Ba5Ho8Zn4O21 (space group I4/m) by r2SCAN shifted to the HSE06 gap -> refractive index at long wavelengths 1.98, electronic permittivity 3.91, refractive index at 589 nm 2.01, birefringence at long wavelengths 0.010, birefringence at 589 nm 0.011, Abbe number 43
HoWO4Cl (space group C2/m) by r2SCAN shifted to the HSE06 gap -> refractive index at long wavelengths 1.89, electronic permittivity 3.59, refractive index at 589 nm 1.93, birefringence at long wavelengths 0.097, birefringence at 589 nm 0.105, Abbe number 36
FeBr2·4H2O (space group P2_1/c) by r2SCAN+U+rVV10 shifted to the HSE06 gap -> refractive index at long wavelengths 1.68, electronic permittivity 2.81, refractive index at 589 nm 1.70, birefringence at long wavelengths 0.076, birefringence at 589 nm 0.080, Abbe number 40
PrOBr (space group P4/nmm) by r2SCAN shifted to the HSE06 gap -> refractive index at long wavelengths 2.04, electronic permittivity 4.15, refractive index at 589 nm 2.08, birefringence at long wavelengths 0.065, birefringence at 589 nm 0.068, Abbe number 35